DFT results

| Formula | Space group | Method | Remark | Result | experiment |
|---|---|---|---|---|---|
| CaEuTe2 | No. 166 | r²SCAN+rVV10 | - | sizes of spin moments (with spin-orbit coupling, Eu) 6.87 μB; net spin moment (with spin-orbit coupling) 6.98 μB per formula unit | - |
| C20H10O2 | No. 15 | r²SCAN+rVV10 shifted to the HSE06 gap | - | refractive index at 589 nm (along c) 2.16; refractive index at 589 nm (along b) 2.31; refractive index at 589 nm (along a) 2.44 | - |
| KAgTcBr6 | No. 163 | r²SCAN+rVV10 | - | electrons per atom (filled shells, K 3p) 6.0; band centre from the valence band top (filled shells, K 3p) -12.68 eV; electrons per atom (filled shells, Ag 4d) 9.9; band centre from the valence band top (filled shells, Ag 4d) -1.87 eV; electrons per atom (filled shells, Tc 4d) 5.3; band centre from the valence band top (filled shells, Tc 4d) -3.17 eV | - |
| MgCo2(PO4)2F2 | P-1 | r²SCAN+U | - | elastic constant (C44) 66.3 GPa; elastic constant (C55) 71.1 GPa; elastic constant (C66) 44.5 GPa; elastic constant (C14) -0.1 GPa; elastic constant (C15) -31.2 GPa; elastic constant (C16) -8.3 GPa | - |
| Y2Ni17 | P63/mmc | r²SCAN | - | magnetisation 0.45 T; spin polarisation at Fermi level -67 % | saturation moment per atom = 0.259 μB |
| Cu2Te3 | R-3m | r²SCAN+rVV10 | metallic, and in good metals electrons carry most of the heat | bulk over shear modulus 4.14; longitudinal sound speed 3.37 km/s; transverse sound speed 1.44 km/s; mean sound speed 1.63 km/s; Debye temperature 173 K; minimum lattice thermal conductivity 0.44 W/(m K) | - |
| Rb2GeTeSeS | No. 12 | r²SCAN+rVV10 | - | mean Bader basin volume (Rb) 29.8 Å³; mean Bader basin volume (Ge) 16.3 Å³; mean Bader basin volume (Te) 52.5 Å³; mean Bader basin volume (Se) 44.3 Å³; mean Bader basin volume (S) 34.6 Å³ | - |
| PdPtCu3 | C2/m | r²SCAN | - | nearest neighbours (Cu–Cu) 2.49 Å; nearest neighbours (Pd–Cu) 2.57 Å; nearest neighbours (Pt–Cu) 2.61 Å | - |